Simulation summary

r2SCAN+rVV10 gives hexagonal BaAgP(10-10) grown on zircon-type ZrSiO₄(110) a work of separation W_sep of 0.49 J/m^2, a shortest nearest-neighbor distance across the interface of 2.27 angstrom and a dipole potential step across the interface of -0.49 eV.